Calculated properties

Si-Si bond cleavage in SiH(OSiH3)(SiH3)-SiH3 (a cluster model of the native oxide on silicon) by OH⁻ in aqueous solution, 3 further explicit waters, etchant at 1 mol/L, associative path by ωB97M-V/C-PCM//B3LYP-D4 (remark: this method missed its lab check; the change with temperature is unreliable; rough, as its top isn't a saddle) → decadic logarithm of the Eyring–Polanyi rate per bond in s⁻¹ at 80 °C with etchant at 1 mol dm⁻³ 5.6
clean a-HfO2 surface, reaction MoCl5 → MoCl4* + Cl* at a full inhibitor layer of aniline (bound by aniline → C6H6N* + H*; 1.7 per nm²), less one molecule per cell,, 1.19 nm² cell, gas at 10 Pa by transition-state theory on r2SCAN+rVV10 (remark: not checked against measurements; one patch of a glass that a learned potential made; the product can fall back, so it assumes a further step that takes 1 s; the reference layer relaxed to a lower form; with estimated vibrations) → lg(r_net / s⁻¹) per site, competing pathways excluded, T = 250 °C -1.3, lg(r_net / s⁻¹) per site, competing pathways excluded, T = 400 °C -1.0, lg(r_net / s⁻¹) per site, competing pathways excluded, T = 550 °C -0.8
the reaction CNC(CH3)(O)NC* → CNC(CH3)NC* + O* on Ni(111) by RPBE//rev-vdW-DF2 (remark: not checked against measurements) → energy change of the surface reaction, each species adsorbed on its own -1.51 eV
clean ruthenium (0001) surface, reaction Hf(OtBu)4 → C16H35HfO4* + H* (by C-H scission; Hf(OtBu)4 = tetrakis(tert-butoxo)hafnium) at a full inhibitor layer of trimethoxy(propyl)silane (bound by Si(nPr)(OMe)3 → SiC6H15O3* + ½ H2; 1.9 per nm²), 1.57 nm² cell by rev-vdW-DF2//r2SCAN+rVV10 (remark: not checked against measurements; an unconfirmed saddle; the inhibitors move aside, over an unknown barrier) → transition-state level, with the zero of energy at the separated reactants 0.75 eV, ΔE‡ (from the adsorbed state) 1.58 eV, change in transition-state energy due to the inhibitor (inhibited − uninhibited, most favorable site on each) 2.29 eV
amorphous InZnO_x (In/Zn = 1/3), O atom (bonded to 1 In and 2 Zn; 3.86 Å from the defect) at interstitial H (charge -1; as a hydroxyl; nearest metals Zn at 2.2 Å, Zn at 2.4 Å, Zn at 2.4 Å, In at 2.6 Å and Zn at 2.7 Å) by r²SCAN (remark: such values missed their lab check; a learned potential made the glass; it may ionize in a larger cell; metals trap two of the electrons, and in HSE06 such forms are almost never as stable as charge +1; includes a lasting rearrangement of the glass) → ¹⁷O quadrupolar coupling constant C_Q 2.85 MHz, η (EFG) 0.60
hydroxylated m-ZrO2(-111) with 4.5 bridging OH groups per nm², reaction O-H* + O-Zr(C5H5)(NMe2)2* → (O)2Zr(C5H5)(NMe2)* + HNMe2 (later ligand exchange; following O-H* + ZrCp(NMe2)3 → O-Zr(C5H5)(NMe2)2* + HNMe2; the grafted Zr is bonded to two O of the surface), 1.33 nm² cell by rev-vdW-DF2//r2SCAN+rVV10 (remark: r2SCAN+rVV10 missed its lab check on barriers; a higher saddle may lie on the way; may be largely strain) → E_act 0.69 eV, reverse reaction barrier relative to the adsorbed product state 0.66 eV
α-cristobalite SiO2(101) surface with a coverage of 4.9 F/nm², etch step (*O)3SiF + ClF3(g) → (*O)2SiF2 + *OClF2 (ClF3 breaking the Si-O back bond), 1.63 nm² cell by RPBE//r2SCAN+rVV10 (remark: r2SCAN+rVV10 missed its lab check on barriers; a lower path may exist; other bonds change too) → ΔE‡_rev -0.09 eV
HfO2/SiO2 on Si(001), Si atom (bonded to 1 H at 1.59 Å and 3 Si at 2.33 to 2.34 Å; bonded to the added H; 7.0 Å into the Si from the Si/SiO2 interface at the channel's upper face) at interstitial H (charge +1; 7.8 Å into the Si from the Si/SiO2 interface at the channel's lower face) in a stack by HSE06 ΔSCF (remark: atoms' shifts narrowly missed their lab check; one small model of the interface; the frozen core made Si's shifts 12% too large in test molecules) → Si 2p binding energy shift with respect to the same atom without the defect 1.05 eV
initially bare Al(110), after adsorbing 8.9 Cl per nm², 0.90 nm² cell by r2SCAN+rVV10 (remark: a rebuilt layer, which a real surface needn't reach; this method missed its lab check on level shifts) → surface work function 5.32 eV, change in work function from the unmodified surface 1.14 eV
ZrCp(NMe2)3 adsorbed on bare AlN(10-10), coverage 0.59 per nm², intact by r2SCAN+rVV10 (remark: partly dissociated, with a bond stretched by over 18%; at best metastable, as a reacted form is lower in r2SCAN+rVV10) → net Bader charge of the adsorbate -0.30 e, vacuum energy level shift on adsorption -0.79 eV
the gas-phase dissociative electron attachment e⁻ + MoMeF5 → MoMeF4⁻ + F by PBE0-D3(BJ)//ωB97X-D3(BJ) (remark: not checked against measurements) → 0 K thermochemical threshold energy 0.46 eV
Mg-doped m-HfO2 (P21/c), 3.12 cat% Mg, with 1.56% compensating O vacancies, stress-free, one quasi-random Hf31MgO63 cell by r2SCAN+rVV10 (remark: not checked against measurements) → mean electronic dielectric constant 4.51
gas-phase ion-pair dissociation e⁻ + SnCl3(OH) → SnCl2(OH)⁺ + Cl⁻ + e⁻ by B2GP-PLYP-D3(BJ)//ωB97X-D3(BJ) (remark: not checked against measurements) → 0 K thermochemical threshold energy 8.51 eV
hcp rhenium (P63/mmc), averaged over orientations, single crystal with fully diffuse surfaces by r2SCAN + SOC + a Boltzmann size-effect model (remark: the lattice has imaginary phonons at 295 K in one or more functionals) → film resistivity ρ at t = 5 nm, T = 295 K 24.0 uOhm cm, film resistivity ρ at t = 10 nm, T = 295 K 19.9 uOhm cm, film resistivity ρ at t = 20 nm, T = 295 K 17.8 uOhm cm, film resistivity ρ at t = 50 nm, T = 295 K 16.6 uOhm cm
amorphous In-Ga-Zn oxide (In:Ga:Zn = 2:1:2), O atom (bonded to 1 In and 3 Zn; 3.33 Å from the defect) at an O vacancy holding two H (charge +2; as one H on metal and a hydroxyl; the missing O was bonded to 2 In and 2 Zn; nearest metals In at 2.2 Å, In at 2.6 Å, Zn at 2.7 Å, Zn at 3.0 Å and In at 3.8 Å) by HSE06 on r2SCAN geometries (remark: such values missed their lab check; a learned potential made the glass; the structure isn't a minimum in HSE06) → ¹⁷O quadrupolar coupling constant C_Q -3.26 MHz
RuAl (ruthenium aluminide) (Pm-3m), step along [1-11] on the (110) surface, unreconstructed, one layer high, from the vicinal (6 5 -1) surface with terraces 13.4 Å wide by LDA on rescaled PBEsol geometries (remark: the same calculation in r2SCAN+rVV10 missed its lab check) → step energy per repeat unit along the edge 829 meV, ledge energy per unit length 161.6 meV/Å